DFT results

Compound	Symmetry	System	Method	Remark	Result	expt.
rhombohedral P2Se3	R-3m	-	r²SCAN+rVV10	without LO-TO splitting	highest zone-center phonon 367 cm⁻¹	-
rhombohedral C7HfTi6	R-3m	-	GFN1-xTB (tight binding)	-	shear modulus (Hill average) 138.4 GPa; Young's modulus (Hill average) 350.5 GPa; elastic constant C11 438.0 GPa; elastic constant C12 158.4 GPa; elastic constant C13 157.7 GPa; elastic constant C33 423.9 GPa	-
orthorhombic CdMg5S6	Cmm2	-	GLLB-SC	-	calculated smallest direct gap 1.829 eV	-
trigonal Ba2OTe	P3m1	under 3 GPa	WC	-	calculated smallest direct gap 0.987 eV	Ba2OTe (P4/nmm) at ambient pressure: optical gap = 3.0 eV (approximate value)
delta-NTi	-	[001] axis strained by +3%, remaining dimensions unchanged	r2SCAN	without LO-TO splitting	highest zone-center phonon 515 cm⁻¹	-
GeSe	-	two-dimensional structure	PBEsol	-	ionization energy 4.31 eV	-
NiAs-type CrTe	-	-	PBE	-	magnetic moment 1.95 μB per atom	saturation moment per atom = 1.2 μB (hexagonal pyrrhotite structure, 0 K)
Sc2Nb2CN3	R-3m	-	PBEsol	-	volume 11.1 Å³ per atom	-
trigonal Mo2Se7TeW2	P3m1	+3% (0001) biaxial strain	GFN1-xTB (tight binding)	-	volume 20.2 Å³ per atom	-
tetragonal As2GeZn	P-4m2	-	PBE	-	shear modulus (Hill average) 33.37 GPa; Young's modulus (Hill average) 84.32 GPa; energy relative to the I-42d structure 25.63 meV/atom; Poisson's ratio (Hill average) 0.263; longitudinal speed of sound in a polycrystal 4.524 km/s; transverse speed of sound in a polycrystal 2.565 km/s	As2GeZn (I-42d): transverse speed of sound = 2.73 km/s
orthorhombic ordered Si2.5Ge0.5C2	Imm2	[010] axis strained by -3%, remaining dimensions unchanged	r2SCAN	-	density of states within about 0.2 eV of the Fermi level 0.067 states/eV per atom; uniaxial stress, positive in tension -12.82 GPa	-
Bi3SbTe6	-	two-dimensional structure, +1.5% in-plane biaxial strain	PBEsol	-	electron effective mass 0.09 electron masses	-
tetragonal AlIn2PSb2	I-4m2	-	PBEsol	-	volume 29.6 Å³ per atom	-
orthorhombic O5SbTa	Pmc21	-	r²SCANh	-	calculated band gap 1.52 eV	-
rhombohedral Cd2Cu3S3Se2	R3m	-	MACE-MPA-0 (machine-learned potential)	-	bulk modulus 57 GPa	-
rhombohedral ordered PbS0.5Se0.5	R-3m	+1.2% (10-10) biaxial strain	PET-OMAD-S (machine-learned potential)	-	volume 27.3 Å³ per atom	-